DFT results

## Si2Cl6/Si(110):H, with each top-layer Si bonded to a single H, adsorbed without dissociation, 0.80/nm²
r2SCAN+rVV10 results
d_min(Cl_ads···H_surf), nonbonded: 2.92 Å
maximum change in Si–Si bond length upon adsorption: 0.029 Å
largest-magnitude change in Si-Cl bond length on adsorption (signed): 0.001 Å

## SiCl4 adsorbed on Si0.5Ge0.5(100)-(2×1), with one H on each dimer atom, coverage 0.82 per nm², intact
r2SCAN+rVV10 results
remark: one random arrangement of the alloy
d_min(Cl_ads···H_surf), nonbonded: 2.96 Å
largest-magnitude change in Si-Cl bond length on adsorption (signed): 0.005 Å

## SiCl4 on the 2×1 Ge(100) surface, each dimer half SH- and half H-terminated, with the SH ends all on one side of the row, adsorbed without dissociation, 0.78/nm²
r2SCAN+rVV10 results
d_min(Cl_ads···H_surf), nonbonded: 3.02 Å
largest-magnitude change in Si-Cl bond length on adsorption (signed): 0.004 Å

## SiHCl3/amorphous SiO2 adsorption system, dried surface with strained, exposed silicon and 1.4 free OH per nm², adsorbed without dissociation, 0.69/nm²
r2SCAN+rVV10 results
remark: one small patch, and a learned potential made the glass; the surface is metastable, as it has a lower form; at best metastable, as a reacted form is lower in r2SCAN+rVV10
d_min(Cl_ads···H_surf), nonbonded: 2.66 Å
largest-magnitude change in Si-Cl bond length on adsorption (signed): 0.018 Å
largest-magnitude change in Si-H bond length on adsorption (signed): -0.005 Å

## SiMe3Cl adsorbed on amorphous Si3N4 with 4.3 NH2 and 4.3 NH per nm², adsorbed without dissociation, 0.86/nm²
r2SCAN+rVV10 results
remark: one small patch, and a learned potential made the glass; the surface is metastable, as it has a lower form
d_min(Cl_ads···H_surf), nonbonded: 2.73 Å
largest-magnitude change in Si-Cl bond length on adsorption (signed): 0.020 Å

## SiCl4 on GaN(0001) where each top Ga atom carries either NH2 (three in four) or NH3 (one in four), adsorbed without dissociation, 0.95/nm²
r2SCAN+rVV10 results
remark: the slab has an unscreened polarization field; at best metastable, as a reacted form is lower in r2SCAN+rVV10
d_min(Cl_ads···H_surf), nonbonded: 2.94 Å
largest-magnitude change in Si-Cl bond length on adsorption (signed): 0.006 Å

## atomic Cl adsorbed on 4H-SiC(000-1), with one H on each top C atom, adsorbate density 1.02 nm^-2
r2SCAN+rVV10 results
remark: the gap nearly closes, so it's sensitive to the cell and method
d_min(Cl_ads···H_surf), nonbonded: 2.37 Å